Computed values

At the DFT (PBE) level, CGeSi2(11-20) surface [P3m1] (5.2 Å slab) shows a mean distance to the closest neighbouring atom of 2.054 Å, a vertical distance between the film's topmost and bottommost nuclei of 4.796 Å and a minimum atomic pair distance r_min of 1.739 Å.
According to DFT (PBEsol), GeO4Si(110) surface [C2221] (15.0 Å slab) has a mean distance to the closest neighbouring atom of 1.658 Å, a vertical distance between the film's topmost and bottommost nuclei of 13.83 Å and a minimum atomic pair distance r_min of 1.613 Å.
According to DFT (PBEsol), FeB-type SiTi(001) surface (5.0 Å slab) has a mean distance to the closest neighbouring atom of 2.454 Å, a vertical distance between the film's topmost and bottommost nuclei of 4.302 Å and a minimum atomic pair distance r_min of 2.372 Å.
According to DFT-LDA, GaLiMg2(110) surface [Fm-3m] (4.6 Å slab) has a mean distance to the closest neighbouring atom of 2.795 Å, a vertical distance between the film's topmost and bottommost nuclei of 2.581 Å and a minimum atomic pair distance r_min of 2.762 Å.